Calculated properties

C12H18Cu4I4N4 in P-1; r2SCAN+rVV10; N 2p orbital occupancy per atom: 3.4; centre of gravity of the occupied N 2p states with respect to the top of the valence band: -6.23 eV; H 1s orbital occupancy per atom: 0.7; centre of gravity of the occupied H 1s states with respect to the top of the valence band: -6.73 eV; Cu 3d orbital occupancy per atom: 9.8; centre of gravity of the occupied Cu 3d states with respect to the top of the valence band: -1.42 eV
Sr2CuAu4Ga3 in P-4m2; r²SCAN; closest Au–Ga contact distance: 2.56 Å; closest Cu–Au contact distance: 2.60 Å; closest Sr–Cu contact distance: 3.39 Å
GaFe2YSr2O7 in #9; r2SCAN+U; n-type DOS effective mass: 0.54 m0; effective DOS Nc (T = 300 K): 9.8e+18 cm^-3; gap to the next-higher conduction band in the same spin channel: 0.05 eV; effective hole mass: 6.4 m0; DOS effective mass m*_DOS (holes): 6.9 m0; effective density of states for holes at T = 300 K: 4.5e+20 cm^-3
ZrSrSb in #129; r2SCAN+rVV10 (remark: metallic, and in good metals electrons carry most of the heat); B/G: 1.67; longitudinal wave velocity: 4.18 km/s; shear wave velocity: 2.41 km/s; average sound velocity: 2.68 km/s; Debye temperature: 259 K; minimum lattice thermal conductivity: 0.53 W/(m·K)
C14H20CoCuN4O12 in #2; r2SCAN+rVV10; E_f: -0.54 eV atom⁻¹
Ag2NaK3As2 in #6; r2SCAN+rVV10; As 4p orbital occupancy per atom: 4.5; centre of gravity of the occupied As 4p states with respect to the top of the valence band: -1.10 eV
WNpRbO6 in #74; HSE06; calculated E_gap: 2.07 eV
C14H8Cl2N2O2 in #14; r2SCAN+rVV10; E_f: -0.09 eV atom⁻¹
C4H12CuN2O6 in #15; r2SCAN+rVV10 shifted to the HSE06 gap; direct optical absorption onset E_onset at 1 μm⁻¹: 4.25 eV; calculated offset of the absorption onset above the band gap: 0.03 eV; direct optical absorption onset E_onset at 10 μm⁻¹: 5.96 eV; absorption coefficient at 589 nm from direct transitions: 0.00 per μm; theoretical maximum power conversion efficiency of a 0.5 μm thick solar cell from direct absorption: 0.0 %
Pd3CrTi4 in #123; r²SCAN; E_f: -0.41 eV atom⁻¹
Cu6Mg2As5 in #139; r²SCAN; Vzz at the Mg nucleus: 0.40 ×10²¹ V/m²; asymmetry parameter of the electric field gradient at Mg: 0.00; size of the Mg NMR quadrupolar coupling CQ: 1.92 MHz; highest pure quadrupole resonance frequency of magnesium: 0.575 MHz
ScTi5Ir6 in Immm; r²SCAN; free-carrier plasma energy without interband screening: 4.13 eV; minimum Drude plasma frequency over polarization directions: 3.72 eV; lowest plasmon energy ħω_pl: 13.24 eV; percentage of solar radiation absorbed by an opaque slab: 44 %; luminous transmittance of a 10 nm thick film: 13 %; width of the hyperbolic frequency range: 0.00 eV
PuSm2Sr3N6 in #12; r²SCAN; closest Pu–N contact distance: 2.18 Å; closest Sm–N contact distance: 2.49 Å; closest Sr–N contact distance: 2.64 Å
LaCuSn3 in Cmmm; r²SCAN; ⟨V_Bader⟩(La): 24.7 Å³; ⟨V_Bader⟩(Cu): 16.5 Å³; ⟨V_Bader⟩(Sn): 28.5 Å³
Ta2ScO6 in #150; r²SCAN; density of states at the Fermi level with spin-orbit coupling: 0.35 per eV per atom; cohesive energy including spin-orbit coupling: 7.19 eV atom⁻¹
Hf4N5 in I4/m; r²SCAN; resistivity–mean free path product along the worst axis: 25.4 ×10⁻¹⁶ Ω m²